DFT results

At the HSE06 on r2SCAN geometries level, an O atom (bonded to 2 Ga and 1 Zn; 3.43 Å from the defect) at an O vacancy (charge +2; the missing O was bonded to 1 In and 2 Zn; nearest metals Zn at 2.2 Å, In at 2.4 Å, Zn at 3.0 Å, Ga at 3.1 Å and Ga at 3.2 Å) in InGaZnO4 in a low-density amorphous state at 5.24 g/cm³ (remark: such values missed their lab check; a learned potential made the glass) shows a ¹⁷O quadrupolar coupling constant C_Q of 6.38 MHz.